{"compound": "ScAl₃", "space_group": "Pm3̄m", "system": "Sc lattice sites left vacant at random, 23% of Sc sites, equivalent to 5.8 per 100 total lattice sites", "method": "PBEsol", "typical dNN(Sc–Sc) [angstrom]": 4.01, "typical separation of Sc from its nearest Al neighbour [angstrom]": 2.84, "typical dNN(Al–Al) [angstrom]": 2.79}